Calculated properties

a-InGaZnO (In:Ga:Zn = 2:1:1), Zn atom (bonded to 4 O; 2.33 Å from the defect) at interstitial H (charge -1; as a hydroxyl; nearest metals Zn at 2.3 Å, In at 2.6 Å, In at 2.7 Å, In at 3.0 Å and In at 3.0 Å) / HSE06 on r²SCAN geometries (remark: such values missed their lab check; a learned potential made the glass; it may ionize in a larger cell; metals trap two of the electrons, and in HSE06 such forms are almost never as stable as charge +1) / C_Q (e²qQ/h) of ⁶⁷Zn -13.9 MHz
amorphous InGaZnO4, Zn atom (bonded to 4 O; 2.48 Å from the defect) at interstitial H (charge +1; as a hydroxyl; nearest metals Ga at 2.4 Å, Zn at 2.5 Å, In at 2.7 Å, Ga at 2.8 Å and In at 3.1 Å) / HSE06 on r²SCAN geometries (remark: such values missed their lab check; a learned potential made the glass) / C_Q (e²qQ/h) of ⁶⁷Zn 19.1 MHz
amorphous In-Ga-Zn oxide (In:Ga:Zn = 1:3:2), Zn atom (bonded to 4 O; 3.58 Å from the defect) at an O vacancy (charge +2; the missing O was bonded to 2 In, 1 Ga and 1 Zn; nearest metals In at 2.1 Å, Ga at 2.2 Å, Zn at 2.5 Å, Zn at 3.6 Å and In at 3.6 Å) / DFT (r2SCAN) (remark: such values missed their lab check; a learned potential made the glass) / C_Q (e²qQ/h) of ⁶⁷Zn 23.1 MHz / quadrupolar asymmetry 0.49
a-InGaZnO (In:Ga:Zn = 1:1:4), Zn atom (bonded to 5 O; 3.94 Å from the defect) at interstitial H (charge -1; as H on metal; nearest metals Ga at 1.5 Å, Ga at 2.3 Å, Zn at 2.5 Å, Zn at 3.0 Å and Ga at 3.1 Å) / DFT (r2SCAN) (remark: such values missed their lab check; a learned potential made the glass; usually not the lowest form at this charge) / C_Q (e²qQ/h) of ⁶⁷Zn 15.0 MHz / quadrupolar asymmetry 0.44
a-InGaZnO (In:Ga:Zn = 1:1:2), Zn atom (bonded to 4 O at 1.94 to 2.08 Å), quenched structure 2, no defects / LAK on r²SCAN geometries (remark: such values missed their lab check; a learned potential made the glass) / C_Q (e²qQ/h) of ⁶⁷Zn 24.5 MHz
a-InGaZnO (In:Ga:Zn = 4:2:3), Zn atom (bonded to 4 O; 3.42 Å from the defect) at an O vacancy holding one H (charge -1; as H on metal; the missing O was bonded to 2 In and 2 Ga; nearest metals In at 1.5 Å, Zn at 1.7 Å, In at 2.3 Å, Ga at 2.8 Å and Ga at 3.7 Å) / LAK on r²SCAN geometries (remark: such values missed their lab check; a learned potential made the glass; metals trap two of the electrons, and in HSE06 such forms are almost never as stable as charge +1) / C_Q (e²qQ/h) of ⁶⁷Zn -25.5 MHz
a-InGaZnO (In:Ga:Zn = 3:1:2), Zn atom (bonded to 5 O; 3.13 Å from the defect) at interstitial H (charge -1; as a hydroxyl; nearest metals Ga at 2.3 Å, In at 2.7 Å, In at 2.7 Å, Zn at 3.1 Å and In at 3.2 Å) / DFT (r2SCAN) (remark: such values missed their lab check; a learned potential made the glass; metals trap two of the electrons, and in HSE06 such forms are almost never as stable as charge +1; includes a lasting rearrangement of the glass) / C_Q (e²qQ/h) of ⁶⁷Zn 13.3 MHz / quadrupolar asymmetry 0.13
amorphous Ga-Zn oxide (Ga:Zn = 1:5), Zn atom (bonded to 3 O; to 4 O without the defect; 1.71 Å from the defect) at an O vacancy (charge 0; the missing O was bonded to 4 Zn; nearest metals Zn at 1.5 Å, Zn at 1.7 Å, Zn at 2.0 Å, Zn at 2.1 Å and Zn at 2.8 Å) / HSE06 on r²SCAN geometries (remark: such values missed their lab check; a learned potential made the glass) / C_Q (e²qQ/h) of ⁶⁷Zn -24.8 MHz
a-InGaZnO (In:Ga:Zn = 2:1:2), Zn atom (bonded to 4 O at 1.94 to 2.06 Å), quenched structure 3, no defects / DFT (r2SCAN) (remark: such values missed their lab check; a learned potential made the glass) / C_Q (e²qQ/h) of ⁶⁷Zn 20.8 MHz / quadrupolar asymmetry 0.36
indium zinc oxide (amorphous, 1 In per 3 Zn), Zn atom (bonded to 4 O; 2.25 Å from the defect) at an O vacancy (charge +2; the missing O was bonded to 1 In and 3 Zn; nearest metals In at 2.1 Å, Zn at 2.3 Å, Zn at 2.7 Å, Zn at 3.1 Å and Zn at 3.2 Å) / DFT (r2SCAN) (remark: such values missed their lab check; a learned potential made the glass) / C_Q (e²qQ/h) of ⁶⁷Zn 41.7 MHz / quadrupolar asymmetry 0.11
a-InGaZnO (In:Ga:Zn = 1:3:6), Zn atom (bonded to 4 O; 3.12 Å from the defect) at an O vacancy (charge +2; the missing O was bonded to 1 Ga and 3 Zn; nearest metals Zn at 1.9 Å, Zn at 2.4 Å, Ga at 2.8 Å, Zn at 3.0 Å and Zn at 3.1 Å) / LAK on r²SCAN geometries (remark: such values missed their lab check; a learned potential made the glass) / C_Q (e²qQ/h) of ⁶⁷Zn 25.3 MHz
a-InGaZnO (In:Ga:Zn = 2:1:3), Zn atom (bonded to 5 O; 3.42 Å from the defect) at an O vacancy holding one H (charge -1; as H on metal; the missing O was bonded to 1 In, 1 Ga and 2 Zn; nearest metals In at 1.9 Å, Ga at 1.9 Å, Zn at 2.4 Å, Zn at 2.4 Å and Zn at 3.4 Å) / LAK on r²SCAN geometries (remark: such values missed their lab check; a learned potential made the glass; it may ionize in a larger cell; metals trap two of the electrons, and in HSE06 such forms are almost never as stable as charge +1) / C_Q (e²qQ/h) of ⁶⁷Zn -23.0 MHz
indium zinc oxide (amorphous, 1 In per 5 Zn), Zn atom (bonded to 4 O; 3.62 Å from the defect) at an O vacancy (charge 0; the missing O was bonded to 4 Zn; nearest metals Zn at 1.4 Å, Zn at 1.7 Å, Zn at 2.1 Å, Zn at 2.5 Å and Zn at 3.6 Å) / LAK on r²SCAN geometries (remark: such values missed their lab check; a learned potential made the glass) / C_Q (e²qQ/h) of ⁶⁷Zn 19.0 MHz
amorphous Ga-Zn oxide (Ga:Zn = 1:2), Zn atom (bonded to 4 O at 1.92 to 2.12 Å), defect-free, quenched sample 1 / HSE06 on r²SCAN geometries (remark: such values missed their lab check; a learned potential made the glass) / C_Q (e²qQ/h) of ⁶⁷Zn -20.8 MHz
indium zinc oxide (amorphous, 1 In per 1 Zn), Zn atom (bonded to 4 O and 1 H; to 4 O without the defect; 1.93 Å from the defect) at interstitial H (charge -1; as H on metal; nearest metals In at 1.8 Å, Zn at 1.9 Å, In at 2.5 Å, In at 2.8 Å and Zn at 2.8 Å) / HSE06 on r²SCAN geometries (remark: such values missed their lab check; a learned potential made the glass; usually not the lowest form at this charge) / C_Q (e²qQ/h) of ⁶⁷Zn 16.0 MHz
amorphous In-Ga-Zn oxide (In:Ga:Zn = 1:2:1), Zn atom (bonded to 4 O; 3.03 Å from the defect) at an O vacancy holding one H (charge +1; as H on metal; the missing O was bonded to 3 In and 1 Ga; nearest metals In at 1.9 Å, In at 2.5 Å, In at 2.6 Å, Ga at 2.7 Å and Zn at 3.0 Å) / LAK on r²SCAN geometries (remark: such values missed their lab check; a learned potential made the glass; includes a lasting rearrangement of the glass) / C_Q (e²qQ/h) of ⁶⁷Zn 15.3 MHz